{"formula": "bixbyite In2O3", "sg": "Ia-3", "case": "Ag on In's site, charge -1, spin 1/2, on the In site with 6 O at a mean 2.19 Å, about C2 symmetry, nucleus: In with 6 O at 2.13 to 2.25 Å, 3.43 Å from the atom with the most spin, mean of 2 alike", "xc": "HSE06", "remark": "the isotropic part lacks core polarization", "Fermi contact hyperfine parameter a of ¹¹⁵In [MHz]": -20.2, "axial hyperfine parameter b for indium-115 (with A∥ = a + 2b) [MHz]": 0.28}